First-principles data

Compound; Space group; Functional; Remark; Energy relative to the composition-weighted average of SnZrS₃ and SnHfS₃ in their Pnma forms [meV/atom]
ordered SnHf₀.₇₅Zr₀.₂₅S₃; Pm; DFT-HSE06; doubtful: it includes the strain energy of another functional's geometry; 0.150